Computed values

| compound | symmetry | case | theory | remark | result |
|---|---|---|---|---|---|
| monoclinic ordered Sn0.2Ge0.8Te | No. 8 | +2.4% (001) biaxial strain | AM05 | - | mean electron mass 0.22 electron masses |
| orthorhombic InGaAlP3 | No. 44 | - | GGA-PBE | - | longest distance from Al to its first shell of neighbours 2.401 Å |
| rhombohedral CdMnTe2 | No. 160 | -0.75% [11-20] uniaxial strain | GGA-PBE | not the ground state | net moment 1.25 μB per atom |
| trigonal InGa3Al2N6 | No. 156 | - | GGA-PBEsol | - | energy of formation -0.74 eV per atom |
| hexagonal K3Sb | - | - | r²SCAN | - | mean electron mass 0.17 electron masses |
| Li2In2SeS3 | C2 | - | GGA-PBEsol | - | calculated band gap 1.96 eV |
| Ga2V2O7 | Fd-3m | - | PBE+U | - | energy of formation -2.08 eV per atom |
| ordered InTe0.25Se0.25S0.5 | - | 2D slab, in-plane uniaxial ε = +2%, ⊥ shortest lattice translation, other dimensions kept constant | r²SCAN | - | hole mass (harmonic mean over directions) 0.303 m_e; energy relative to the unstrained cell 2.363 meV/atom; uniaxial stress, positive in tension 1.087 N/m |
| hexagonal ordered In0.5Ga0.5Se | No. 187 | - | HSE06@PBE | - | calculated band gap 1.06 eV |
| CsCdF2I | Pmmm | - | PET-MAD-S 1.6 (machine-learned potential) | - | bulk modulus 36 GPa |
| monoclinic Al3B5N8 | No. 8 | uniaxial strain ∥ [100]: +2%, transverse dimensions constant | optB88-vdW | - | calculated smallest direct gap 3.499 eV |
| trigonal ZrSnTe4 | No. 164 | +1% (0001) biaxial strain | r²SCAN+D3(BJ) | - | lattice constant a 4.092 Å; lattice constant c 13.32 Å; density 6.194 g/cm³; mean distance to the nearest neighbour 2.932 Å; shortest distance from Sn to its first shell of neighbours 2.940 Å; longest distance from Sn to its first shell of neighbours 2.940 Å |
| tetragonal Al2CoCu | No. 123 | - | MACE-MPA-0 (machine-learned potential) | - | lowest optical phonon at the zone centre (negative if imaginary) 132.1 cm⁻¹ |
| orthorhombic Ba2ErNi4O8 | No. 65 | - | PBE+U | - | lattice constant a 3.975 Å; lattice constant b 26.85 Å; lattice constant c 3.880 Å |
| Pb2TeS | R-3m | +2% uniaxial strain along [11-20] | GGA-PBEsol | - | volume 29.3 Å³ per atom |
| MgZnSe2 | P3m1 | - | vdW-DF2 | - | volume 27.4 Å³ per atom |